DFT results

MnVF₄ [P2₁/c] by HSE => sizes of the largest moments within atomic spheres (Mn) 4.26 μB, sizes of the largest moments within atomic spheres (V) 2.29 μB
ScCrNbO6 [P-31c] by HSE => sizes of the largest moments within atomic spheres (Cr) 1.69 μB